First-principles data

Crystal, Space group, Case, Functional, Result
tetragonal Ag2CuRu2, I4/mmm, -, DFT (LDA), density of states within about 0.2 eV of the Fermi level 0.730 states/eV per atom
monoclinic Ta4Mo3, C2/m, -, SOGGA11, density of states within about 0.2 eV of the Fermi level 0.683 states/eV per atom
cubic GdAg2In, Fm-3m, -, DFT-r2SCAN, density of states within about 0.2 eV of the Fermi level 0.335 states/eV per atom; mean Fermi velocity 7.418 10⁵ m/s; spin polarisation near the Fermi level -18.96 %; largest spin moment on one atom 7.142 μB
Nb2MoRu4Ag, P4/mmm, "-3% biaxial strain in the (001) plane, other dimensions held", DFT-PBEsol, "density of states within about 0.2 eV of the Fermi level 0.818 states/eV per atom; energy relative to the unstrained cell 47.28 meV/atom; mean in-plane stress, positive in tension -17.28 GPa"